Computed values

| Compound | Space group | Case | Functional | Remark | Energy of formation [eV] |
|---|---|---|---|---|---|
| Mg3ScZr2 | C2/m | neutral Sc-on-Zr antisite (next to 5 Mg, 1 Sc and 6 Zr), 36-atom cell, from the pure elements | r2SCAN+D3(BJ) | - | -0.03 |
| tantalum nickel telluride TaNiTe2 | Pmna, No. 53 | neutral Ni self-interstitial, 32 atoms per supercell, pure elements as reference | HSE06 | doubtful: it includes the strain energy of another functional's geometry | 0.47 |
| strontium nickel antimonide Sr3Ni4Sb4 | I-42m, No. 121 | neutral Ni vacancy, 33 atoms per supercell, pure elements as reference | HSE06 | doubtful: it includes the strain energy of another functional's geometry | 0.68 |
| calcium magnesium nickel germanide CaMgNiGe2 | I-4m2, No. 119 | neutral interstitial O atom, 25 atoms per supercell, pure elements as reference | r²SCAN | - | -2.28 |
| intermetallic TaPt | P4/nmm, No. 129 | neutral Ta vacancy, Pt-rich case, periodic cell with 32 atoms | GGA-PBEsol | - | 2.45 |
| intermetallic Sc3Co2Al4 | P-6, No. 174 | neutral Al-on-Sc antisite defect, 27 atoms per supercell, pure elements as reference | GGA-PBEsol | - | 0.79 |
| hafnium tin oxide HfSnO4 | Cmmm, No. 65 | neutral interstitial H atom, 48 atoms per supercell, pure elements as reference | r²SCAN | - | 1.62 |
| ordered Mg0.25Cd0.5Zn0.25O | P1, No. 1 | neutral Zn vacancy, 32 atoms per supercell, pure elements as reference | GGA-PBEsol | doubtful: it relaxed to a cell whose proportions differ from the given one's by over 8% | 6.03 |
| magnesium iridium silicide Mg2IrSi2 | P4/mbm, No. 127 | neutral Ir self-interstitial, 40 atoms per supercell, pure elements as reference | r²SCAN | doubtful: it includes the strain energy of another functional's geometry | -0.12 |
| Y2IrNi3Ga4 | P-4m2 | neutral Ga vacancy (site 3 of 3), 30-atom cell, from the pure elements | GGA-PBEsol | - | 2.00 |
| ordered Hf0.5Ti0.5NiCuIn | P-4m2, No. 115 | neutral Ti-on-Ni antisite defect, 32 atoms per supercell, pure elements as reference | r²SCAN | - | 1.43 |
| intermetallic WMnPd14 | P4/mmm, No. 123 | neutral W-on-Pd antisite defect (site 3 of 5), 32 atoms per supercell, pure elements as reference | SevenNet-0 (machine-learned potential) | - | -0.36 |
| intermetallic TiNbWRu | Pmmm, No. 47 | neutral Ru-on-W antisite defect, 32 atoms per supercell, pure elements as reference | AM05 | doubtful: it includes the strain energy of another functional's geometry | -0.94 |
| Si4C3Ge | Pm, No. 6 | neutral Si-on-Ge antisite defect, 32 atoms per supercell, pure elements as reference | r²SCAN | - | -0.30 |
| KIO3 | R3 | neutral K vacancy (12-fold site), 40-atom cell, from the pure elements | HSE06 | doubtful: it includes the strain energy of another functional's geometry | 5.36 |
| ZnTiN2 (zinc titanium nitride) | I-42d, No. 122 | neutral Ti-on-Zn antisite defect, 40 atoms per supercell, pure elements as reference | HSE06 | doubtful: it includes the strain energy of another functional's geometry | -1.08 |
| uranium arsenide U3As4 | I-43d, No. 220 | neutral interstitial C atom, As-rich case, periodic cell with 28 atoms | PET-OMat-S (machine-learned potential) | - | 1.80 |
| intermetallic Sc3Ru2In3 | P31m, No. 157 | neutral In-on-Sc antisite defect, 24 atoms per supercell, pure elements as reference | MACE-MPA-0 (machine-learned potential) | - | 1.26 |
| LaRu2In2B | P4/mmm | neutral Ru vacancy, 24-atom cell, from the pure elements | GGA-PBEsol | - | 1.66 |
| intermetallic Fe4CoPd2Ni | P4/mmm, No. 123 | neutral interstitial N atom, 32 atoms per supercell, pure elements as reference | r2SCAN+rVV10 | doubtful: it includes the strain energy of another functional's geometry | -0.43 |
| PdSn2 | Fm-3m | neutral Sn-on-Pd antisite, 24-atom cell, Sn-rich | GGA-PBEsol | doubtful | 0.95 |
| YCu3Al2 | Cmcm | neutral Y-on-Al antisite, 24-atom cell, from the pure elements | PET-OMat-S (machine-learned potential) | - | 1.86 |
| Mg3Au2In | Pmc21 | neutral Au vacancy (next to 1 In and 8 Mg), 24-atom cell, from the pure elements | r²SCAN | - | 1.74 |
| intermetallic LaPdAl11 | P-1, No. 2 | neutral Al vacancy (next to 10 Al), 26 atoms per supercell, pure elements as reference | r²SCAN | - | 0.32 |